Simulation summary

| Compound | Space group | System | Functional | Remark | Calculated energy gap [eV] | expt. |
|---|---|---|---|---|---|---|
| rhombohedral Sn$_2$Ge$_3$S$_2$Se$_3$ | R3m, rhombohedral | uniaxial [0001] strain of -0.75% | LDA | doubtful: the gap is so narrow that the bands may be crossed or inverted | 0.08 | - |
| tetragonal Ca$_4$ScGa$_5$O$_{13}$ | I$\bar{4}$, tetragonal | - | GGA-PBEsol | - | 3.24 | - |
| Nb3Ti2Mo4 | P-3m1 | - | HSE | - | 0.00 | - |
| orthorhombic ZrPdZnIn | Imm2, orthorhombic | - | HSE | - | 0.00 | - |
| BaLaI5 | C2/c | - | evGW@r2SCAN | - | 4.70 | - |
| Mg3Cd3Pt4Au2 | I4/mmm | - | GGA-PBEsol | - | 0.00 | - |
| LaIrPt | P-6m2 | - | HSE | - | 0.00 | - |
| monoclinic In$_5$P$_3$AsSb | Cm, monoclinic | biaxial ε$_∥$ = +0.75%, (001) plane | GW (G₀W₀@HSE06) | - | 0.76 | - |
| orthorhombic barium silicide | Pnma, orthorhombic | biaxial ε$_∥$ = +1.6%, (010) plane | HSE | - | 1.44 | unstrained BaSi2 (Pnma): band gap 1.3 eV |
| orthorhombic MnPd$_5$ | Cmmm, orthorhombic | - | HSE03 | - | 0.00 | - |
| rhombohedral ScGa$_2$Al$_2$N$_5$ | R3m, rhombohedral | biaxial ε$_∥$ = +1%, (0001) plane | r²SCAN | - | 2.96 | - |
| In2SiGeO6 | P31m | - | HSE | - | 3.13 | - |
| tetragonal Sr$_2$AuSb | P4/mmm, tetragonal | - | MN12-SX | - | 0.00 | - |
| trigonal Cs$_4$Sn$_3$PbSb$_4$ | P3m1, trigonal | biaxial ε$_∥$ = -0.8%, (10$\bar{1}$0) plane | TASK | - | 0.71 | - |
| orthorhombic KHg$_2$AlS$_4$ | I222, orthorhombic | - | HSE | - | 2.70 | - |
| stannite Ag$_2$ZnSiSe$_4$ | I$\bar{4}$2m, tetragonal | - | HSE | - | 1.39 | - |
| BaCF | C2/m | - | r2SCAN+rVV10 | - | 3.53 | - |
| trigonal CsPbO$_6$I | P312, trigonal | external pressure of 10 GPa | revPBE0 | - | 4.12 | - |
| orthorhombic Ag$_2$HgSnS$_2$Se$_2$ | Fmm2, orthorhombic | - | r2SCAN+D3(BJ) | doubtful: the gap is so narrow that the bands may be crossed or inverted | 0.05 | - |
| cubic Mg$_3$ZnO$_4$ | Pm$\bar{3}$m, cubic | biaxial ε$_∥$ = +1%, (001) plane | N12-SX | - | 4.05 | - |
| tetragonal Ni$_2$PdSn | P4/mmm, tetragonal | - | HSE | - | 0.00 | - |
| monoclinic NbZnI$_4$ | C2/m, monoclinic | keeping the NbCdI$_4$ lattice | BEEF-vdW | - | 0.00 | - |
| YLuInF7 | Amm2 | on the lattice of LuScInF7 | HSE | - | 4.75 | - |
| monoclinic Pd$_2$Pt$_2$Al | C2/m, monoclinic | keeping the Ni$_2$Pt$_2$Al lattice | LDA+SOC | - | 0.00 | - |
| CdHg4Se2STe2 | Cm | - | GGA-PBEsol | - | 0.00 | - |
| monoclinic potassium fluoroselenite | P2$_1$/m, monoclinic | uniaxial [100] strain of +1.6% | evGW0@r2SCAN | - | 7.56 | - |
| monoclinic ZrTi$_2$O$_6$ | Cm, monoclinic | - | DD-RSH-CAM | - | 5.92 | - |
| MgCd2Te3 | Cmc21 | on the lattice of MgHg2Te3 | r2SCAN+D4 | - | 1.86 | - |
| tetragonal GaAl$_2$BN$_4$ | I$\bar{4}$2m, tetragonal | - | AM05 | - | 3.04 | - |
| tetragonal beryllium monoxide | P4$_2$/mnm, tetragonal | - | r²SCAN | - | 8.05 | BeO (wurtzite, P63mc): band gap 10.5 eV (approximate value) |
| delafossite LaCuO$_2$ | - | uniaxial [11$\bar{2}$0] strain of +1% | GGA-PBEsol | - | 2.36 | - |
| K2HSI | P21/m | - | GGA-PBEsol | - | 3.43 | - |